Compound	Case	Theory	Remark	Adsorption energy prior to reaction, negative for binding [eV]	E(separated products) − E(separated reactants) [eV]	Energy of reaction from isolated reactants to isolated products, at the best site identified [eV]	Reaction energy from separated reactants to adsorbed products, before desorption [eV]	Energy required to desorb the gaseous product [eV]
α-cristobalite SiO₂(101) surface with a single-silanol density of 4.9 nm⁻²	reaction O-H* + Fe(iPr-amd)2 → O-Fe(iPr-amd)* + HiPr-amd (first ligand exchange; iPr-amd = N,N'-diisopropylacetamidinato), 1.63 nm² surface cell	rev-vdW-DF2//r2SCAN+rVV10	not checked against measurements	-1.04	-0.34	-0.49	-1.79	1.45